Compound; Space group; Case; Theory; Remark; Result
HgCs2I4; P21/m; (001) surface plane, top layer Cs, then I, from the bulk band edges; hybrid DFT (HSE06); -; E_vac − E_VBM 5.56 eV
Ga2Ir4FeMg; P4/mmm; (101) surface plane, top layer half a layer of MgFe, then 2 Ir; DFT (r2SCAN); -; average surface stress (fxx + fyy)/2 (positive in tension) 1.8 N/m
SrNH; Pnma; Si on N's site; r2SCAN with HSE06 band edges; further charges may be stable; 300 K emission peak width (FWHM) for capture of a VBM hole by the -1 charge state 0.48 eV
V4BaO9; P2/c; (10-1) surface plane, top layer O, then O, from the bulk band edges; hybrid DFT (HSE06); -; E_vac − E_VBM 6.77 eV
Ca5Sr4; I4/mmm; (101) surface plane, top layer half a layer of Sr2Ca, then SrCa2; DFT (r2SCAN); -; "vertical relaxation of surface calcium (negative towards the centre of the slab) -0.30 Å; vertical relaxation of surface strontium (negative towards the centre of the slab) -0.09 Å"
titanite-type TaAlCaO5; -; (001) surface plane, top layer half a layer of CaAlO, then O; DFT (r2SCAN); -; E_surf 1.32 J m⁻²
Mn2ZnS4; Fd-3m; neutral sulfur monovacancy (VS), μ_S at the S-rich limit; DFT (r2SCAN); -; "formation energy before relaxation 2.33 eV; total moment difference (final − initial) 2 μB"
zinc-blende SiGe; -; silicon monovacancy neighboring oxygen at an interstitial site (V_Si–O_i), alloy in an ordered configuration; hybrid DFT (HSE06); v_Si–O_i(-2) can rearrange into a lower defect; complex binding energy (V_Si^-2 + O_i^0 ⇌ (V_Si–O_i)^-2, isolated defects minus complex) 1.06 eV
HfS3; P21/m; Hf vacancy; r2SCAN+rVV10 with HSE06 band edges; -; "ZPL for capture of a valence-band hole (initial charge state -2) 1.33 eV; reorganization energy for hole capture by the q = -2 defect 0.17 eV; mean phonon energy Eph for capture of a hole by the -2 charge state 33 meV; lower bound on the electron–phonon coupling strength (Huang–Rhys S) for hole capture at defect charge -2 5.2; classical nonradiative hole-trapping barrier (defect charge -2 before capture) 1.94 eV; vertical emission energy for radiative hole capture by the -2 state 1.16 eV"
sodalite-type Mg4P6N12S; -; (211) surface plane, top layer half a layer of N, then 2 P, from the bulk band edges; DFT (r2SCAN); -; EA 1.81 eV
P2Te2O9; Cc; tellurium monovacancy (VTe), site at 0.03 0.47 0.06, multiplicity 4, Wyckoff letter a; r2SCAN with HSE06 band edges; further charges may be stable; "unpaired-electron count n_unp at a net charge of 0 0.00; unpaired-electron count n_unp at a net charge of -1 1; unpaired-electron count n_unp at a net charge of -2 0.00; unpaired-electron count n_unp at a net charge of -4 0.00"
InCuSeS; I212121; neutral sulfur monovacancy (VS), μ_S at the S-rich limit; DFT (r2SCAN); -; "formation energy before relaxation 3.50 eV; total moment difference (final − initial) 0.0 μB"
WTlOCl4; C2/m; -; hybrid DFT (HSE06); -; calculated energy band gap of an isolated layer 0.98 eV
VTe4; P4/mcc; (110) surface plane, top layer Te, then Te and V, from the bulk band edges; hybrid DFT (HSE06); -; EA 4.32 eV
ZnMgSe2; Pmc21; (100) surface plane, top layer ZnSe, then MgSe, from the bulk band edges; hybrid DFT (HSE06); -; EA 3.82 eV
CuSbTe; C2/m; -; r2SCAN+rVV10; -; "closest Cu–Cu contact distance 2.55 Å; Cu–Te nearest-neighbor distance 2.58 Å; Cu–Sb nearest-neighbor distance 2.67 Å"
ZnGaInO4; P2/m; nitrogen replacing oxygen neighboring an indium monovacancy (NO–VIn), alloy in an ordered configuration; hybrid DFT (HSE06); "N_O–v_In(+4) may not be converged; N_O–v_In(+2) may not be converged"; "E(+4/+2) - E_VBM 0.98 eV; E_CBM - E(+4/+2) 2.00 eV"
SnYF7; P21; (001) surface plane, top layer F, then 2 F; DFT (r2SCAN); -; E_surf 0.32 J m⁻²
Ba4Sn3O10; Cmce; (100) surface, ending in half a plane of O over 2 O and Ba4Sn3O4; DFT (r2SCAN); -; E_surf 0.88 J m⁻²
CuSi2P3; Cc; oxygen replacing phosphorus (OP), Wyck. 4a, frac. coords. 0.12 0.08 0.37, most defect-favoring growth limit; r2SCAN with HSE06 band edges; -; "defect formation energy at the valence band maximum (q = +1) 1.54 eV; defect formation energy at the valence band maximum (q = 0) 2.48 eV; defect formation energy at the valence band maximum (q = -1) 3.80 eV"
Tm2BaO4; Pnma; Ba–Tm exchange defect, charge: 0; DFT (r2SCAN); -; defect formation energy E_form of a closely spaced antisite pair 2.59 eV
Zn2SnSe4; I-4; Zn on Sn's site; r2SCAN+rVV10 with HSE06 band edges; further charges may be stable; "zero-phonon line energy E_ZPL for capture of an electron by the defect with charge -1 0.84 eV; relaxation energy for electron capture in charge state -1 0.34 eV; mean energy of the phonons coupled to electron capture by a center of charge -1 17 meV; Huang–Rhys factor S (lower bound, electron capture, q = -1) 20.4; classical barrier for nonradiative electron capture in the -1 charge state 0.18 eV; vertical emission energy for radiative electron capture by the -1 state 0.50 eV"
AlGd; Cmcm; (110) surface plane, top layer Gd, then Al; DFT (r2SCAN); -; E_surf 1.24 J m⁻²
CuCd2GaSe4; I-42m; (001) surface, ending in half a plane of Cd over 2 Se; r2SCAN+rVV10; -; average surface stress (fxx + fyy)/2 (positive in tension) 0.2 N/m
CdCN2; R-3m; (01-12) surface plane, top layer N, then CdC, from the bulk band edges; hybrid DFT (HSE06); -; E_vac − E_VBM 5.73 eV
4H-SiC; P63mc; hafnium replacing silicon (HfSi), Wyck. 2a, frac. coords. 0 0 0, most defect-favoring growth limit; r2SCAN with HSE06 band edges; -; midgap formation energy 3.04 eV
ZnPtIr2Mg2Y3; Amm2; (001) surface plane, top layer Zn, then 2 Y; DFT (r2SCAN); -; E_vac − EF 2.95 eV
NbLaCa2O6; R3; fluorine replacing oxygen (FO), site 9b, x/a = 0.07, y/b = 0.67, z/c = 0.28; r2SCAN with HSE06 band edges; further charges may be stable; "unpaired-electron count n_unp at a net charge of +1 0.00; unpaired-electron count n_unp at a net charge of 0 1"
GeO2; -; interstitial boron (B_i) diffusion, α-quartz, q=+3; RPA+ on HSE06's orbitals; "r2SCAN's barrier changed by +0.32 eV from the smaller supercell to the larger, so it may not be converged in the cell's size; r2SCAN's value in the smaller cell, where this and the later corrections are taken, differs from the larger cell's by 0.32 eV; this method missed its lab check"; barrier height for migration in the [0 0 1] direction 0.84 eV
Au2Sr4BaO8; I4/mmm; lithium replacing strontium (LiSr); hybrid DFT (HSE06); further charges may be stable; "E(0/−1) - E_VBM 0.37 eV; E_CBM - E(0/−1) 2.64 eV"
ZrS2; R-3m; -; r2SCAN+rVV10 with HSE06 band edges; -; n-type doping limit below the CBM -0.94 eV
T-TaYO4; -; interstitial yttrium (Y_i); r2SCAN with HSE06 band edges; further charges may be stable; "ZPL for capture of a valence-band hole (initial charge state +2) 3.99 eV; reorganization energy for hole capture by the q = +2 defect 0.62 eV; mean phonon energy Eph for capture of a hole by the +2 charge state 63 meV; classical nonradiative hole-trapping barrier (defect charge +2 before capture) 4.58 eV; vertical emission energy for radiative hole capture by the +2 state 3.37 eV; 300 K emission peak width (FWHM) for capture of a VBM hole by the +2 charge state 0.51 eV"